Task: estimate the PET-MAD-S 1.6 (machine-learned potential) result for KAuH3 in I4/mmm.
Answer: C11 42.23 GPa, C12 6.61 GPa, C13 14.39 GPa, C33 48.31 GPa and C44 18.33 GPa

Q: What does DFT (PBEsol) give for Ti4TaV3C4 in R3m (remark: doubtful: the cell is unstable against strain in DFT)?
A: The C11 is 259.6 GPa, the C12 is 161.9 GPa, the C13 is 119.1 GPa, the C33 is 338.4 GPa and the C44 is 41.09 GPa.

Q: What does SOGGA give for magnesium germanium nitride in R-3m, #166 (remark: doubtful: the cell is unstable against strain in DFT)?
A: The C11 is 127.9 GPa, the C12 is 43.97 GPa, the C13 is 48.64 GPa, the C33 is 329.0 GPa and the C44 is -39.58 GPa.

Task: estimate the MACE-MPA-0 (machine-learned potential) result for MgYZn2Hg in I-4m2, #119 (remark: doubtful: the cell is unstable against strain in DFT).
Answer: C11 59.12 GPa, C12 75.66 GPa, C13 47.93 GPa, C33 100.7 GPa and C44 37.17 GPa